First-principles data

disordered RuO2 layer on Ru(0001), with 3.8 OH per nm² (a model of ruthenium's native oxide) versus amorphous SiO2 with 4.1 OH per nm², initial uptake of MoCl5 after the inhibitor bis(dimethylamino)dimethylsilane (100 Pa; a layer with a one-molecule gap in each cell wherever it stays), P_prec = 10 Pa by transition-state theory on rev-vdW-DF2//r2SCAN+rVV10 (no better than guessing on published processes) (remark: this method missed its lab check on sticking probabilities; first steps on ideal surfaces, not a film's selectivity; one patch of a glass that a learned potential made; the slab has a lower form; this approach missed its lab check on selectivity; uptake on oxidised Ru is rough) => log₁₀(r(oxidised Ru)/r(SiO2)), T = 250 °C 6.9